DFT results

| formula | symmetry | system | functional | remark | result | lab value |
|---|---|---|---|---|---|---|
| WV₂C | Cmcm | - | r²SCAN | - | formation energy per atom -0.29 eV per atom | - |
| A15 V₃Sn | Pm3̄n | - | HSE | - | formation energy per atom -0.15 eV per atom | formation enthalpy -66.9 kJ/mol, or -0.173 eV/atom (cubic, 298 K) |
| Na5CuN2 | I4/mmm | at 2 GPa | MACE-MPA-0 (machine-learned potential) | - | V/N 22.2 Å³ per atom | - |
| MgSn₂Se₃ | C2/c | - | vdW-DF-cx | doubtful: the gap is so narrow that the bands may be inverted | conduction-band effective mass 0.19 m₀ | - |
| B20 MnSi | P213 | at 10 GPa | PBEsol+DMFT | - | largest long-lived d-shell local moment in the paramagnetic state 0.527 μB; largest equal-time local magnetic moment of any d shell 1.892 μB; QP mass enhancement 1.656 | - |
| Sr₂ZnPAs | Cmc2₁ | - | SevenNet-0 (machine-learned potential) | - | V/N 27.1 Å³ per atom | - |
| Pb₂Ti₂O₅ | Pmmm | - | HSE | - | theoretical band gap Eg 0.00 eV | - |
| ZrSiC₂ | P4̄m2 | - | GGA-PBEsol | - | wavenumber of the lowest-lying optical phonon at the Brillouin zone centre (negative if imaginary) 219.0 cm^-1 | - |